Simulation summary

r²SCAN shifted to the HSE06 gap + spin-orbit coupling predicts that monoclinic TlNpO₄ (C2/c) has a refractive index (589 nm, 41° from c) of 2.23, a refractive index n_b at 589 nm of 2.39 and a refractive index at 589 nm in a direction 25° from the a axis of 2.45.

r²SCAN+rVV10 shifted to the HSE06 gap gives trigonal RbKNaAs (P-3m1) a n_o(589 nm) of 3.30 and an index of refraction for c-polarized light (589 nm) of 3.13.

r²SCAN shifted to the HSE06 gap gives RbRhF4 (C2/c) a RI (589 nm, ⊥ bc plane) of 1.70, an index of refraction for c-polarized light (589 nm) of 1.84 and a refractive index n_b at 589 nm of 1.85.

r²SCAN shifted to the HSE06 gap predicts that YSi3N5 (P212121) has a refractive index along the a axis at 589 nm of 2.17, a refractive index n_b at 589 nm of 2.17 and an index of refraction for c-polarized light (589 nm) of 2.16.

r²SCAN shifted to the HSE06 gap gives B8O (Pm) a refractive index (589 nm, 22° from c) of 2.57, a refractive index at 589 nm in a direction 25° from the a axis of 2.58 and a refractive index n_b at 589 nm of 2.59.

r²SCAN+rVV10 shifted to the HSE06 gap predicts that orthorhombic potassium trihydrogen selenite (Pbcn) has a refractive index along the a axis at 589 nm of 1.78, a refractive index n_b at 589 nm of 1.70 and an index of refraction for c-polarized light (589 nm) of 1.76.

r²SCAN+U shifted to the HSE06 gap gives hexagonal AgCuFe₂O₄ (P-6m2) a n_o(589 nm) of 3.18 and an index of refraction for c-polarized light (589 nm) of 3.00.

r²SCAN shifted to the HSE06 gap predicts that rhombohedral RbTl₂AlF₆ (R-3m) has a n_o(589 nm) of 1.66 and an index of refraction for c-polarized light (589 nm) of 1.65.

r²SCAN shifted to the HSE06 gap gives orthorhombic BeSeO₃ (Pbca) a refractive index along the a axis at 589 nm of 1.73, a refractive index n_b at 589 nm of 1.82 and an index of refraction for c-polarized light (589 nm) of 1.88.

r²SCAN+rVV10 shifted to the HSE06 gap gives orthorhombic Cs₂MgBr₃Cl (Immm) a refractive index along the a axis at 589 nm of 1.74, a refractive index n_b at 589 nm of 1.76 and an index of refraction for c-polarized light (589 nm) of 1.76.

r²SCAN shifted to the HSE06 gap gives monoclinic Ga₇BN₈ (Cm) a principal refractive index at 589 nm (axis nearly normal to the ab plane) of 2.28, a refractive index n_b at 589 nm of 2.29 and a refractive index at 589 nm in a direction 3° from the a axis of 2.31.

r²SCAN shifted to the HSE06 gap gives tetragonal Cs₄KAg₃F₁₂ (I4/mmm) a n_o(589 nm) of 3.37 and an index of refraction for c-polarized light (589 nm) of 3.41.

r²SCAN+U shifted to the HSE06 gap predicts that orthorhombic MgFeSnO₄ (Imma) has a refractive index along the a axis at 589 nm of 1.94, a refractive index n_b at 589 nm of 1.97 and an index of refraction for c-polarized light (589 nm) of 1.97.

r²SCAN shifted to the HSE06 gap + spin-orbit coupling gives trigonal KNaPb₂As₂ (P3m1) a n_o(589 nm) of 4.33 and an index of refraction for c-polarized light (589 nm) of 3.10.

r²SCAN+U+rVV10 shifted to the HSE06 gap predicts that monoclinic Hg₂MnCl₆ (C2/m) has a refractive index (589 nm, 38° from c) of 1.98, a refractive index n_b at 589 nm of 2.04 and a refractive index at 589 nm in a direction 49° from the a axis of 2.05.

r²SCAN+rVV10 shifted to the HSE06 gap predicts that rhombohedral Rb₃Y₃HfSe₈ (R-3m) has a n_o(589 nm) of 2.56 and an index of refraction for c-polarized light (589 nm) of 2.33.

r²SCAN shifted to the HSE06 gap gives monoclinic Na₂Li₂ZrO₄ (C2/m) a refractive index at 589 nm in a direction 25° from the a axis of 1.72, a refractive index n_b at 589 nm of 1.78 and a refractive index (589 nm, 63° from c) of 1.84.

r²SCAN+rVV10 shifted to the HSE06 gap gives trigonal Mg₂Ga₂Se₄S (P-3m1) a n_o(589 nm) of 2.57 and an index of refraction for c-polarized light (589 nm) of 2.74.

r²SCAN+rVV10 shifted to the HSE06 gap predicts that IrWSe4 (Cm) has a refractive index at 589 nm nearly normal to the bc plane of 3.17, a n(589 nm) at 11° from the b axis of 4.17 and a refractive index (589 nm, 11° from c) of 4.15.

r²SCAN shifted to the HSE06 gap gives orthorhombic zinc(II) sulfate (Pmn2₁) a refractive index along the a axis at 589 nm of 1.71, a refractive index n_b at 589 nm of 1.73 and an index of refraction for c-polarized light (589 nm) of 1.74. As measured, ZnSO4 (zincosite) has a refractive index of 1.669 (at 589 nm, single value). As measured, ZnSO4 (zinkosite, Pnma) has a refractive index of 1.669 (at 589 nm).

r²SCAN+rVV10 shifted to the HSE06 gap gives triclinic Ag₂RuCl₆ (P-1) a refractive index at 589 nm in a direction 52° from the a axis of 2.33, an index of refraction at 589 nm for light polarized almost perpendicular to the ac-plane of 2.63 and a refractive index (589 nm, 26° from c) of 3.91.

r²SCAN+rVV10 shifted to the HSE06 gap predicts that triclinic LiHg₂Cl₅ (P1) has a refractive index (589 nm, 25° from c) of 1.81, a n(589 nm) at 28° from the b axis of 1.95 and a refractive index at 589 nm in a direction 40° from the a axis of 2.09.

r²SCAN shifted to the HSE06 gap predicts that hexagonal AgAuCr₂Se₄ (P-6m2) has a n_o(589 nm) of 3.76 and an index of refraction for c-polarized light (589 nm) of 3.70.

r²SCAN shifted to the HSE06 gap gives triclinic RbAlAs₂O₇ (P-1) a n(589 nm) at 47° from the b axis of 1.68, a refractive index at 589 nm in a direction 36° from the a axis of 1.69 and a refractive index (589 nm, 49° from c) of 1.71.